amorphous-phase InGaZnO4, O atom (bonded to 1 In, 1 Ga and 1 Zn; 2.93 Å from the defect) at an O vacancy (charge +2; the missing O was bonded to 1 In, 2 Ga and 1 Zn; nearest metals Ga at 2.2 Å, Ga at 2.2 Å, In at 2.3 Å, Zn at 2.7 Å and In at 3.3 Å); LAK on r2SCAN geometries (remark: such values missed their lab check; a learned potential made the glass); electric quadrupole coupling constant C_Q of the O-17 nucleus 3.69 MHz